Computed values

1. gas-phase proton-transfer reaction Rh(NH₂)₃F₃ + NH₃ → Rh(NH₂)₄F₂ + HF: PBE0-D3(BJ) on a saddle from the learned potential OrbMol-v2 (remark: not checked against measurements; DFT didn't confirm this saddle; spin-contaminated) electronic energy of the doublet transition state relative to the separated reactants 79.8 kJ/mol
2. ZnInGaO₄ (space group R3m, No. 160), vanadium replacing In, ordered supercell, q = +1, 1 unpaired e⁻, free carriers excluded as phonon scatterers, 1×10²⁰ defects/cm³, averaged over all directions: r2SCAN + T-matrix and Boltzmann transport (remark: this method missed its lab check on dopants that give free carriers; the defect's scattering is probably a little low; leaves out scattering by the defect's spin or reorientation; the change in the bonds probably reaches beyond the atoms calculated; the real, disordered material conducts heat much less well) lattice thermal conductivity at 300 K with a boundary scattering length of 20 nm 5.09 W/m-K, lattice thermal conductivity at 300 K with a boundary scattering length of 100 nm 8.59 W/m-K, lattice thermal conductivity at 300 K with a boundary scattering length of 1000 nm 14.1 W/m-K
3. Ni₂Al₃ (space group P3̄m1, No. 164), Rh impurity, Δμ_i ≤ 0 and vacancy E_f ≥ 0 as the only bounds on the rich limits, no limits from other compounds: optB86b-vdW on r2SCAN geometries (remark: the same calculation in r2SCAN missed its lab check; this route is in doubt) equilibrium activation energy Q for diffusion via Al vacancies in the Ni-rich limit, measured from its lowest-energy site 3.44 eV, equilibrium activation energy for diffusion by the Al vacancy mechanism, relative to its most stable site (Al-rich limit) 7.04 eV
4. amorphous indium gallium zinc oxide with an atomic ratio of In:Ga:Zn = 10:1:1, O atom (bonded to 3 In; 3.23 Å from the defect) at an O vacancy holding one H (charge -1; as H on metal; the missing O was bonded to 4 In; nearest metals In at 1.7 Å, In at 1.9 Å, In at 2.6 Å, In at 2.6 Å and In at 4.0 Å): DFT (r2SCAN) (remark: not checked against measurements; a learned potential made the glass; it may ionize in a larger cell; metals trap two of the electrons, and in HSE06 such forms are almost never as stable as charge +1; without the cell's charged background, about 0.2 eV higher per unit of positive charge; with the core hole its sign may differ) initial-state O 1s binding energy relative to the average for oxygen in the defect-free film -0.33 eV, O 1s binding energy shift in the initial-state approximation, relative to the same atom without the defect -0.15 eV
5. 2×1-reconstructed (100) face of germanium with one hydrogen atom chemisorbed on every dimer atom, band of the Ge-N stretch of N bonded to two C and Ge (mixed with the skeletal bend at N bonded to two C and Ge; the higher in wavenumber of 2 such; one mode per cell) at the reacting site after the step Ge-H* + Hf(NEtMe)4 → Ge-NEtMe* + HfH(NEtMe)3, slab model with a cell area of 1.3 nm²: rev-vdW-DF2 (remark: not checked against measurements; the product may have lower forms) IR intensity per cell with the field normal to the surface 4.6 km/mol
6. gas-phase dissociative ionization e⁻ + LaH(iPr)2 → La(iPr)2 + H⁺ + 2 e⁻: CCSD(T)//ωB97X-D3(BJ) (remark: not checked against measurements) thermodynamic threshold energy at 0 K 16.53 eV
7. amorphous In-Ga oxide (In:Ga = 1:5), O atom (bonded to 3 Ga; 3.93 Å from the defect) at interstitial H (charge -1; as H on metal; nearest metals Ga at 1.6 Å, Ga at 1.9 Å, Ga at 2.6 Å, Ga at 2.9 Å and Ga at 3.0 Å): DFT (r2SCAN) (remark: such values missed their lab check; a learned potential made the glass; usually not the lowest form at this charge) ¹⁷O quadrupolar coupling constant C_Q 5.67 MHz, quadrupolar asymmetry 0.23
8. zinc-blende InP (space group F4̄3m, No. 216), C–P complex (C_{P}–P_{In}), charge 0, spin 1/2, about Cs symmetry, nucleus: In with 1 C at 2.32 Å and 3 P at 2.58 to 2.61 Å, 5.98 Å from the atom with the most spin: DD-PBE0 on HSE06 geometries (remark: the isotropic part lacks core polarization) isotropic part of the ¹¹⁵In hyperfine interaction 321 MHz, ¹¹⁵In anisotropic HF coupling A_aniso (A∥ = A_iso + 2A_aniso) 7.94 MHz
9. amorphous In-Ga-O with In:Ga = 3:1, O atom (bonded to 2 In and 2 Ga; 2.79 Å from the defect) at an O vacancy with one H 3.6 Å away (charge -1; as H on metal; the missing O was bonded to 3 In and 1 Ga; the metals nearest to the vacant site are Ga at 1.3 Å, In at 1.7 Å, In at 2.6 Å, In at 2.6 Å and In at 3.7 Å): LAK on r2SCAN geometries (remark: such values missed their lab check; a learned potential made the glass; metals trap two of the electrons, and in HSE06 such forms are almost never as stable as charge +1) ¹⁷O quadrupolar coupling constant C_Q -2.12 MHz
10. wurtzite GaN (space group P63mc), Os on Ga's site, charge +2, spin 1/2, about Cs symmetry, nucleus: Ga with 4 N at 1.91 to 2.06 Å, 3.17 Å from the atom with the most spin, mean of 2 alike: DD-PBE0 on HSE06 geometries (remark: the isotropic part lacks core polarization) isotropic hf interaction constant a of ⁶⁹Ga 50.7 MHz, Ga-69 dipolar hyperfine constant A_dip (A∥ = A_iso + 2A_dip) 6.73 MHz
11. a-HfO₂/a-In₂O₃ stack, O atom (bonded to 3 In at 2.04 to 2.11 Å; 2.9 Å from the defect's centre; 3.2 Å into the amorphous In2O3 from the interface) at an In vacancy with added 3 H (charge 0; 3.4 Å into the amorphous In2O3 from the interface) in a stack: HSE06 ΔSCF (remark: atoms' shifts narrowly missed their lab check; one small model of the interface; includes a wider rearrangement of the stack) O 1s core-electron binding energy shift (ΔCEBE), zeroed at the interior average of the amorphous In₂O₃ film without the defect -0.37 eV
12. a shorted capacitor of wurtzite Al0.67Sc0.33N (0001) between Ti-ended TiN(111) electrodes, 8 cation planes thick, ordered alloy with zigzag chains of the rarer cation, rock-salt TiN strained to fit the film, abrupt single-domain model, with Pt in place of the metal of the electrode's first plane at its top interface, at the bottom electrode: LDA on r2SCAN+rVV10 geometries (remark: the same calculation in r2SCAN+rVV10 missed its lab check; the electrode is strained by up to 5.6%; an electrode reconstructed; includes any change in the interface's bonding) n-type SBH difference between polarization states (away from minus toward the electrode) -0.87 eV
13. a CuInP2S6-type monolayer of CuBiP2Se6, in a form with no polar shift, on its own relaxed lattice: DFT-LDA (remark: not checked against measurements) relative energy (polar phase taken as zero) 48.52 meV per 10-atom cell
14. single F atom on free-standing graphene with a divacancy whose 4 edge carbons are substituted by N: transition-state theory on r2SCAN+rVV10 (remark: not checked against measurements; the atom probably desorbs more easily than it passes; rough, by a factor of ten or more; no tunnelling) decimal logarithm of the 25 °C crossing rate in s⁻¹ over the through-sheet barrier from the as-landed state -22.5, log10 of the pre-exponential factor in s⁻¹ for permeation through the sheet starting where the guest lands, 25 °C 12.3, decimal logarithm of the 400 °C crossing rate in s⁻¹ over the through-sheet barrier from the as-landed state -3.0, log10 of the pre-exponential factor in s⁻¹ for permeation through the sheet starting where the guest lands, 400 °C 12.4
15. 5-atom Mn cluster on the bare GaAs(110) surface, most stable horizontal arrangement: r2SCAN+rVV10 (remark: the flat form isn't level) minimum intra-cluster Mn-Mn bond length 2.65 Å, minimum distance to surface As atoms 2.48 Å, net atomic charge summed over the cluster, Bader method 2.89 e, m_s of the cluster (Hirshfeld, net) 4.5 μ_B, energy to detach the cluster from the support with its shape held frozen (positive if bound) 9.78 eV
16. V_O near the interface of amorphous Al₂O₃ deposited on monolayer WSe₂, 4.3 Å inside amorphous Al₂O₃ from interface 2, site coordinated by 3 Al, Fermi level at the valence band maximum of single-layer WSe₂, relative to O₂ molecules: HISS (remark: one site in one model; includes a wider rearrangement of the stack; the defect moves or rebonds away from this site; not converged with the cell's size; a lower structure may be missing; not checked against measurements) formation energy for a defect charge of +2 1.82 eV
17. decomposition of Si₂H₆* to SiH₃SiH₂* + H* over silicon-terminated NbSi₂(101̄2) with preadsorbed iodine (5.2 atoms/nm²), periodic surface cell of 1.53 square nanometres: harmonic transition-state theory on RPBE//rev-vdW-DF2 (remark: the layer rearranges into a higher form than its reference, and a lower one may exist; no saddle, as the path falls straight to the products) log10(k_rev/s⁻¹) at 300 °C, per site at unit coverages 6.8
18. C (space group Fd-3m), interstitial C, net spin 0 μB at charge 0 and 1 μB at charge -1: DFT (r2SCAN) (remark: the spin is unsure; may be a broken-symmetry spin state; such values missed their lab check) PL band width W(0 K) for electron capture by the 0 state 0.17 eV, emission FWHM at 0 K for hole capture in charge state -1 0.18 eV
19. step Si₂H₆* → SiH₃SiH₂* + H* on EtCp-precovered NiSi(111) (Ni/Si termination, 1.9 EtCp nm⁻²), periodic surface cell of 1.54 square nanometres: RPBE//rev-vdW-DF2 (remark: not checked against measurements) reaction energy at infinite separation of the adsorbed species -1.22 eV
20. bare (1̄11) surface of monoclinic ZrO₂, Cl atom (bonded to Cl, and to Zr of the surface) of intact adsorbed Cl2, θ = 0.75 nm⁻²: PBEsol ΔSCF on r2SCAN+rVV10 geometries (remark: not checked against measurements; at best metastable, as a reacted form is lower; less sure, as electrons probably drifted into a level that the hole pulls down) Cl 2p3/2 binding energy minus that of Cl bonded to Cl in gaseous Cl₂ -1.86 eV
21. wz-BeO with a cation-site Mg concentration of 41.7%, zero stress, single Be₂₈Mg₂₀O₄₈ SQS, lowest-energy unconstrained switching path found, 48 f.u. reversed: HSE06 on r2SCAN+rVV10 geometries (remark: not checked against measurements; the saddle is unconfirmed) ferroelectric switching energy barrier 21.1 meV per formula unit
22. non-passivated (112̄0) surface of 4H-SiC, C atom (in C4H12NSi; bonded to 3 H and N; one of 2 alike) of reacted SiMe3(NMe2) (split into C4H12NSi (on C and Si) and CH3 (on Si)), θ = 0.93 nm⁻²: HSE06 ΔSCF on r2SCAN+rVV10 geometries (remark: its lab check passed, but had no case like this; other products may be lower) C 1s BE (vs. E_vac of the adsorbate-free surface, one-point calibration to experiment) 291.19 eV, C 1s BE shift from the substrate signal 3.30 eV
23. zincite (ZnO), Ga–vacancy complex (Ga_{Zn}–Vac_{O}), net spin moment: 1 μB for charge +2, 0 μB for charge +1: DD-r2SCAN (remark: one charge is never the lowest (negative U); the pair isn't bound at some charges; such values missed their lab check) E_em for electron capture at q = +2 (vertical, if radiative) 0.79 eV, vertical photoionization energy for electron emission from charge state +1 3.14 eV, E_em for hole capture at q = +1 (vertical, if radiative) 0.21 eV, vertical optical ionization energy, hole to the valence band, initial charge state +2 2.56 eV
24. Si replacing Ga near the interface of Si₃N₄ on the polar GaN surfaces, 0.8 Å from the Si₃N₄/Ga-face GaN(0001) interface (interface 1), on the GaN side: hybrid DFT (HSE06) (remark: one site in one model; one charge is only metastable; this method missed its lab check) (+1/0) charge transition level above the VBM of GaN 3.62 eV, (0/-1) charge transition level above the VBM of GaN 3.77 eV